Q: What does PBE0-D3(BJ) on r2SCAN+rVV10 geometries give for the reaction Al-O + NH3 → Al-NH2 + H-O of one molecule with one Al-O bond in HfAl$_2$O$_5$ (amorphous) (at one 1.82 Å bond picked as typical, with the attacked Al bonded to 5 O, and the leaving O to 3 Al at angles of 98° and 132° to the bond) (remark: the same calculation in r2SCAN+rVV10 missed its lab check on reaction energies; a learned potential made the glass; other bonds change too; the search is unsure in glasses with a metal; the attacked bond doesn't fully break)?
A: The reaction energy ΔE referenced to the isolated molecule and the bare glass, negative if favorable is 1.44 eV.

Task: estimate the ωB97X-D3(BJ) result for gaseous Fe(C6H6) (name: (benzene)iron).
Answer: Hirshfeld atomic charge of Fe 0.17 e, Hirshfeld charge on the benzene ligand -0.17 e, Hirshfeld atomic spin population of iron 2.30 and Hirshfeld spin population on the benzene ligand -0.29

Task: estimate the LAK on r2SCAN geometries result for an In atom (neighbours O at 2.14, 2.15, 2.21, 2.24, 2.28 and 2.31 Å; nearest metal Zn at 3.14 Å; 2.59 Å from the defect) at interstitial H (charge +1; as a hydroxyl; nearest metals Zn at 2.5 Å, In at 2.6 Å, In at 2.6 Å, Zn at 2.6 Å and Zn at 2.9 Å) in amorphous In-Zn oxide (In:Zn = 1:1) (remark: such values missed their lab check, which had only other elements; a learned potential made the glass; includes a lasting rearrangement of the glass; the sign means little, as η is near 1).
Answer: indium-115 quadrupolar coupling C_Q 172 MHz and asymmetry η$_Q$ of the quadrupole coupling tensor 0.92

Q: What does r2SCAN+rVV10 give for charge-compensated Y/Gd co-doped polar orthorhombic Hf$_{0.5}$Zr$_{0.5}$O$_2$ (Pca2_1) with Y on 3.12% and Gd on 3.12% of cation sites and vacancies on 1.56% of O sites (stress-free, one quasi-random Hf15Zr15YGdO63 cell)?
A: The ECN of Gd is 6.1, the mean interatomic distance from Gd to its bonded neighbors is 2.291 Å, the ECN of O is 3.4 and the mean interatomic distance from O to its bonded neighbors is 2.140 Å.